First-principles data

## an O vacancy with 2 N in place of 2 O beside it near the interface of amorphous Al2O3 on amorphous InGa3Zn2O8, 0.7 Å into the amorphous Al2O3 from interface 1
HISS results
remark: one site in one model; shallow levels aren't counted; includes a wider rearrangement of the stack
stable charge with the Fermi level at the VBM of amorphous InGa3Zn2O8: 4 e
stable charge with the Fermi level at the CBM of amorphous InGa3Zn2O8: 0.00 e

## V_O with 2 added H near the a-HfO2/a-InGa3Zn2O8 interface, a-InGa3Zn2O8 side of interface 1, d = 1.4 Å
TASK results
remark: one site in one model; shallow levels aren't counted; the passivant doesn't stay bonded at the defect; includes a wider rearrangement of the stack
stable charge with the Fermi level at the VBM of amorphous InGa3Zn2O8: 4 e
stable charge with the Fermi level at the CBM of amorphous InGa3Zn2O8: 2 e